OFR2 predicts that cubic WSi (P2_13, #198) (remark: doubtful: it includes the strain energy of another functional's geometry) has a ΔEf of -0.2 eV per atom.